[HSE] Zr10Ga6C (space group P-31m, No. 162), neutral vacancy on the zirconium sublattice (site 2 of 3), 34 atoms per supercell: near-Fermi-level density of states (DOS, window half-width ≈ 0.4 eV) = 0.559 states/eV per atom